Simulation summary

Calculations on Sn2SiGe [P-4m2] with PBE+D3 (remark: doubtful: it includes the strain energy of another functional's geometry) yield a mixing enthalpy with respect to P-4m2 SiGe3 and P-4m2 Sn3Si of 30.26 meV per atom.